Crystal & Space group & System & Method & Work function [eV] \\
\hline
tetragonal IrRhCoAl3 (110) & P4mm, no. 99 & 4.2 Å thick film & PBEsol+SOC & 4.87 \\